Simulation summary

Q: What does r2SCAN on r2SCAN+rVV10 geometries give for the reaction Si-H + HF → Si-F + H2 of one molecule with one Si-H bond in a-SiN:H ([H] = 20 at.%, cell composition Si44N62H26) (one 1.47 Å bond sampled as typical, leaving H initially bonded to 1 Si, attacked Si lying 1.47 Å from its H neighbour and 1.72, 1.75 and 1.85 Å from its three N neighbours) (remark: not checked against measurements; the glass is a bond-switching model; other bonds change too)?
A: The reactant complex energy with respect to the isolated molecule and the empty glass is -0.02 eV.

Task: estimate the r2SCAN+rVV10 result for the reaction Si-Si + H2O → Si-OH + H-Si of one molecule with one Si-Si bond in Si52N56H16 supercell representing Si-rich amorphous SiN:H with 13 at% H (scission of a representative 2.58 Å Si–Si bond, attacked end attached to 3 N and 1 Si, leaving end to 3 N and 1 Si at 100°, 117° and 123° relative to the scissile bond) (remark: not checked against measurements; the glass is a bond-switching model).
Answer: reactant complex energy with respect to the isolated molecule and the empty glass 0.19 eV

Q: What does rev-vdW-DF2 on r2SCAN+rVV10 geometries give for the reaction Si-N + H2O → Si-OH + H-N of one molecule with one Si-N bond in amorphous SiBCN containing 8 atomic percent hydrogen (modeled as Si28B24N54C8H10) (one typical site with d(Si–N) = 1.74 Å, CN(attacked Si) = 4 N, CN(leaving N) = 1 B + 2 Si, angles at N = 116° and 121° to this bond) (remark: not checked against measurements; the glass is a bond-switching model; other bonds change too; this glass's gap and easiest reactions may be those of defects)?
A: The reactant complex energy with respect to the isolated molecule and the empty glass is 0.16 eV.

Task: estimate the r2SCAN on r2SCAN+rVV10 geometries result for the reaction Si-N + H2O → Si-OH + H-N of one molecule with one Si-N bond in a-Si2N2O (attack at Si bearing 1 O and 3 N, one 1.75 Å bond chosen as representative, leaving N attached to 3 Si with its other bonds 87° and 134° from it) (remark: not checked against measurements; a learned potential made the glass; other bonds change too).
Answer: reactant complex energy with respect to the isolated molecule and the empty glass 0.37 eV

Q: What does r2SCAN+rVV10 give for the reaction Si-CH3 + NH3 → Si-NH2 + CH4 of one molecule with one Si-CH3 bond in Si36N22C28H54 model of a-SiCN:H at 39 at% H (one representative site, d(Si–C) = 1.87 Å, attacked Si bound to 1 N + 3 C, leaving C to 3 H + 1 Si, ∠Si–C–X = 105°, 113°, 116°) (remark: not checked against measurements; the glass is a bond-switching model)?
A: The reactant complex energy with respect to the isolated molecule and the empty glass is 1.37 eV.

Task: estimate the r2SCAN on r2SCAN+rVV10 geometries result for the reaction Si-H + NH3 → Si-NH2 + H2 of one molecule with one Si-H bond in Si46N32C26H28 model of a-SiCN:H at 21 at% H (at a representative 1.48 Å Si–H bond, with the attacked Si coordinated by 1 H, 1 N and 2 C, and the leaving H by 1 Si) (remark: not checked against measurements; the glass is a bond-switching model; this glass's gap and easiest reactions may be those of defects).
Answer: reactant complex energy with respect to the isolated molecule and the empty glass -0.15 eV

Task: estimate the PBE0-D3(BJ) on r2SCAN+rVV10 geometries result for the reaction Si-O + H2 → Si-H + H-O of one molecule with one Si-O bond in BPSG dielectric containing three boron and two phosphorus atoms per 14 silicon atoms (represented by Si28B6P4O75) (one site chosen for a low-lying TS, d(Si–O) = 1.61 Å, ∠Si–O–Si = 149°, 4 O on the attacked Si, 2 Si on the leaving O) (remark: not checked against measurements; the glass is a bond-switching model).
Answer: reactant complex energy with respect to the isolated molecule and the empty glass 0.11 eV

Q: What does r2SCAN+rVV10 give for the reaction Si-O + H2 → Si-H + H-O of one molecule with one Si-O bond in Si27C18O45H54 supercell representing low-k OSG (SiCOH) with 2 terminal methyls per 3 Si (at one Si–O–Si linkage of 134°, 1.63 Å breaking bond selected for a low-energy saddle point, target Si bonded to 3 O and 1 C, leaving O to 2 Si) (remark: not checked against measurements; the glass is a bond-switching model)?
A: The reactant complex energy with respect to the isolated molecule and the empty glass is 0.05 eV.

Q: What does r2SCAN+rVV10 give for the reaction Si-O + NH3 → Si-NH2 + H-O of one molecule with one Si-O bond in normal-density amorphous SiO2 generated by bond switching (attack on Si bonded to 4 O, cleaving one typical 1.61 Å bond to O that bridges 2 Si at 132°) (remark: not checked against measurements; the glass is a bond-switching model)?
A: The reactant complex energy with respect to the isolated molecule and the empty glass is -0.28 eV.

Task: estimate the r2SCAN+rVV10 result for the reaction Al-O + HF → Al-F + H-O of one molecule with one Al-O bond in a-Al2SiO5 (single typical site: bond length 1.75 Å, Al under attack with 4 O neighbors, departing O with 3 Al neighbors and angles to the bond of 93° and 146°) (remark: not checked against measurements; a learned potential made the glass; the search is unsure in glasses with a metal).
Answer: reactant complex energy with respect to the isolated molecule and the empty glass -0.67 eV

Task: estimate the PBE0-D3(BJ) on r2SCAN+rVV10 geometries result for the reaction Na-O + H2O → Na-OH + H-O of one molecule with one Na-O bond in a-Na2Si2O5 (one representative site: d(Na–O) = 2.2 Å, attacked Na neighbors 6 O, leaving O neighbors 1 Si + 3 Na, ∠Na–O–X = 93°, 103°, 124° from this bond) (remark: not checked against measurements; a learned potential made the glass; other bonds change too; the search is unsure in glasses with a metal).
Answer: reactant complex energy with respect to the isolated molecule and the empty glass -0.80 eV

Task: estimate the r2SCAN+rVV10 result for the reaction Si-CH3 + H2 → Si-H + CH4 of one molecule with one Si-CH3 bond in a-SiC:H with 42 at.% H (modeled as Si40C44H60) (one representative site: d(Si–C) = 1.88 Å, attacked Si neighbors 4 C, leaving C neighbors 3 H + 1 Si, ∠Si–C–X = 109°, 112°, 113° from this bond) (remark: not checked against measurements; the glass is a bond-switching model).
Answer: reactant complex energy with respect to the isolated molecule and the empty glass 0.18 eV

Q: What does r2SCAN on r2SCAN+rVV10 geometries give for the reaction Si-O + HF → Si-F + H-O of one molecule with one Si-O bond in SiCO glass without hydrogen (carbon content 9 at.%, represented by Si42C10O64) (attack at Si bearing 3 O and 1 C, leaving O attached to 2 Si with a bond angle of 125°, at one 1.68 Å bond selected for a low-energy product) (remark: not checked against measurements; the glass is a bond-switching model)?
A: The reactant complex energy with respect to the isolated molecule and the empty glass is -0.31 eV.

Q: What does rev-vdW-DF2 on r2SCAN+rVV10 geometries give for the reaction Si-O + NH3 → Si-NH2 + H-O of one molecule with one Si-O bond in amorphous Si40O70 (SiOₓ, x = 1.75) (attack on Si bonded to 4 O, cleaving one typical 1.61 Å bond to O that bridges 2 Si at 142°) (remark: not checked against measurements; the glass is a bond-switching model; other bonds change too)?
A: The reactant complex energy with respect to the isolated molecule and the empty glass is -0.48 eV.

Task: estimate the rev-vdW-DF2 on r2SCAN+rVV10 geometries result for the reaction Si-C + H2 → Si-H + H-C of one molecule with one Si-C bond in amorphous SiOCN containing 11 atomic percent hydrogen (modeled as Si40O40N18C10H14) (at one 1.98 Å bond picked for a low transition state, with the attacked Si bonded to 2 O, 1 N and 1 C, and the leaving C to 2 H and 2 Si at angles of 97°, 109° and 140° to the bond) (remark: not checked against measurements; the glass is a bond-switching model).
Answer: reactant complex energy with respect to the isolated molecule and the empty glass -0.12 eV

Q: What does r2SCAN+rVV10 give for the reaction P=O + HF → P(F)-OH of one molecule with one P=O bond in P2O5-SiO2 glass with an atomic ratio Si:P of 8:1 (model composition Si32P4O74) (at a representative 1.45 Å P=O bond, attack at the P of the PO₄ unit with bonds of 1.45, 1.55, 1.55 and 1.59 Å, double-bond O linked to 1 P) (remark: not checked against measurements; the glass is a bond-switching model)?
A: The reactant complex energy with respect to the isolated molecule and the empty glass is -0.76 eV.

Task: estimate the rev-vdW-DF2 on r2SCAN+rVV10 geometries result for the reaction Si-CH3 + HF → Si-F + CH4 of one molecule with one Si-CH3 bond in organosilicate glass (SiCOH) with one methyl group to each Si (modelled as Si22C22O33H66) (at one 1.85 Å bond picked for a low product, with the attacked Si bonded to 3 O and 1 C, and the leaving C to 3 H and 1 Si at angles of 110°, 110° and 113° to the bond) (remark: not checked against measurements; the glass is a bond-switching model).
Answer: reactant complex energy with respect to the isolated molecule and the empty glass -0.20 eV

Task: estimate the PBE0-D3(BJ) on r2SCAN+rVV10 geometries result for the reaction Si-OH + H2O → Si-OH + H2O of one molecule with one Si-OH bond in SiO2 glass with six Si atoms per OH group (represented by Si36O75H6) (at a 1.6 Å scissile bond chosen as representative, where the attacked silicon has 4 O ligands and the leaving oxygen binds 1 H and 1 Si at 126° to the bond) (remark: not checked against measurements; the glass is a bond-switching model; other bonds change too).
Answer: reactant complex energy with respect to the isolated molecule and the empty glass 0.11 eV

Q: What does PBE0-D3(BJ) on r2SCAN+rVV10 geometries give for the reaction Hf-O + H2O → Hf-OH + H-O of one molecule with one Hf-O bond in a-Hf2Si2O5N2 (one site selected as typical, initial bond length 2.36 Å, attacked Hf linked to 6 O and 1 N, leaving-group O to 3 Hf at 91° and 124° to the bond being broken) (remark: not checked against measurements; a learned potential made the glass; the search is unsure in glasses with a metal)?
A: The reactant complex energy with respect to the isolated molecule and the empty glass is -0.26 eV.

Q: What does rev-vdW-DF2 on r2SCAN+rVV10 geometries give for the reaction Si-O + H2O → Si-OH + H-O of one molecule with one Si-O bond in amorphous Si4O5N2 (at one 1.64 Å bond picked for a low transition state, with the attacked Si bonded to 3 O and 1 N, and the leaving O to 2 Si at an angle of 94° to the bond) (remark: not checked against measurements; a learned potential made the glass)?
A: The reactant complex energy with respect to the isolated molecule and the empty glass is -0.51 eV.

Task: estimate the PBE0-D3(BJ) on r2SCAN+rVV10 geometries result for the reaction In-O + H2O → In-OH + H-O of one molecule with one In-O bond in amorphous InGaZnO4 (at one 2.09 Å bond picked as typical, with the attacked In bonded to 5 O, and the leaving O to 1 Ga, 1 Zn and 1 In at angles of 102° and 137° to the bond) (remark: not checked against measurements; a learned potential made the glass; other bonds change too; the search is unsure in glasses with a metal).
Answer: reactant complex energy with respect to the isolated molecule and the empty glass -0.24 eV

Task: estimate the r2SCAN on r2SCAN+rVV10 geometries result for the reaction La-O + H2O → La-OH + H-O of one molecule with one La-O bond in amorphous La2Si2O7 (at one 2.16 Å bond picked for a low transition state, with the attacked La bonded to 6 O, and the leaving O to 3 La at angles of 127° and 138° to the bond) (remark: not checked against measurements; a learned potential made the glass; other bonds change too; the search is unsure in glasses with a metal).
Answer: reactant complex energy with respect to the isolated molecule and the empty glass -1.12 eV

Q: What does rev-vdW-DF2 on r2SCAN+rVV10 geometries give for the reaction Al-O + H2O → Al-OH + H-O of one molecule with one Al-O bond in a-Al2O3 (one bond selected for low TS and product energies, r = 1.83 Å, CN(attacked Al) = 5 O, CN(leaving O) = 3 Al, angles to the bond at the leaving atom 118° and 148°) (remark: not checked against measurements; a learned potential made the glass; other bonds change too; the search is unsure in glasses with a metal; includes a lasting rearrangement of the glass)?
A: The reactant complex energy with respect to the isolated molecule and the empty glass is -0.91 eV.

Task: estimate the r2SCAN+rVV10 result for the reaction Si-Si + H2O → Si-OH + H-Si of one molecule with one Si-Si bond in amorphous Si44O66 (SiOₓ, x = 1.5) (scission of a representative 2.33 Å Si–Si bond, attacked end attached to 3 O and 1 Si, leaving end to 1 O and 3 Si at 104°, 108° and 114° relative to the scissile bond) (remark: not checked against measurements; the glass is a bond-switching model).
Answer: reactant complex energy with respect to the isolated molecule and the empty glass -0.48 eV

Task: estimate the r2SCAN+rVV10 result for the reaction Al-O + NH3 → Al-NH2 + H-O of one molecule with one Al-O bond in a-HfAl2O5 (at one 1.83 Å bond picked for a low transition state and for a low product, with the attacked Al bonded to 4 O, and the leaving O to 2 Al and 1 Hf at angles of 109° and 132° to the bond) (remark: not checked against measurements; a learned potential made the glass; other bonds change too; the search is unsure in glasses with a metal).
Answer: reactant complex energy with respect to the isolated molecule and the empty glass 0.35 eV

Q: What does r2SCAN+rVV10 give for the reaction Si-O + H2O → Si-OH + H-O of one molecule with one Si-O bond in a-Y2Si2O7 (attack at Si with 4 O nearest neighbors, breaking a typical 1.64 Å bond to O, which has 1 Si and 2 Y neighbors and bond angles of 97° and 124° with that bond) (remark: not checked against measurements; a learned potential made the glass; other bonds change too; the search is unsure in glasses with a metal)?
A: The reactant complex energy with respect to the isolated molecule and the empty glass is 0.02 eV.

Task: estimate the rev-vdW-DF2 on r2SCAN+rVV10 geometries result for the reaction Si-H + H2 → Si-H + H2 of one molecule with one Si-H bond in amorphous hydrogenated silicon with 10 at.% hydrogen content (simulated as H12Si108) (at one 1.5 Å bond picked for a low transition state, with the attacked Si bonded to 1 H and 3 Si, and the leaving H to 1 Si) (remark: not checked against measurements; a learned potential made the glass; some cells of the glass have a lower form).
Answer: reactant complex energy with respect to the isolated molecule and the empty glass 1.25 eV

Q: What does r2SCAN+rVV10 give for the reaction Si-O + H2 → Si-H + H-O of one molecule with one Si-O bond in Si32C16O48H32 model of organosilicate glass (SiCOH) in which one bridge in four is CH2 (attack on Si bonded to 4 O, cleaving one typical 1.63 Å bond to O that bridges 2 Si at 144°) (remark: not checked against measurements; the glass is a bond-switching model)?
A: The reactant complex energy with respect to the isolated molecule and the empty glass is -0.10 eV.

Task: estimate the rev-vdW-DF2 on r2SCAN+rVV10 geometries result for the reaction Si-O + NH3 → Si-NH2 + H-O of one molecule with one Si-O bond in a-MgSiO3 (at a representative 1.61 Å Si–O bond, attacked Si coordinated by 4 O, leaving O by 1 Si and 3 Mg at 82°, 99° and 113° to the bond) (remark: not checked against measurements; a learned potential made the glass; other bonds change too; the search is unsure in glasses with a metal).
Answer: reactant complex energy with respect to the isolated molecule and the empty glass 1.10 eV

Task: estimate the r2SCAN+rVV10 result for the reaction B-O + H2O → B-OH + H-O of one molecule with one B-O bond in borosilicate glass with four B to 15 Si (modelled as Si30B8O72) (at one 1.37 Å bond picked for a low transition state, with the attacked B bonded to 3 O, and the leaving O to 1 B and 1 Si at an angle of 124° to the bond) (remark: not checked against measurements; the glass is a bond-switching model).
Answer: reactant complex energy with respect to the isolated molecule and the empty glass -0.58 eV

Q: What does rev-vdW-DF2 on r2SCAN+rVV10 geometries give for the reaction Si-CH3 + H2 → Si-H + CH4 of one molecule with one Si-CH3 bond in OSG (SiCOH) with one methyl group per three Si atoms (modeled as Si30C10O55H30) (one representative site, d(Si–C) = 1.83 Å, attacked Si bound to 3 O + 1 C, leaving C to 3 H + 1 Si, ∠Si–C–X = 109°, 111°, 113°) (remark: not checked against measurements; the glass is a bond-switching model)?
A: The reactant complex energy with respect to the isolated molecule and the empty glass is -0.05 eV.